Calculated properties

- ScNbO2(SeO3)2 (space group P2_1/c): strained cells' levels (r2SCAN, without spin-orbit coupling) electron deformation potential 0.6 eV
- ZnInAsSe (space group Pmn21), temperature: 900, bands: hse06, carriers: electrons, doping: 19: strained cells' levels (r2SCAN, without spin-orbit coupling) electron deformation potential 5.9 eV